Computed values

Compound & Functional & FP formation energy [eV] \\
\hline
Cd displaced from its lattice site in GaP & PBEsol & 4.44 \\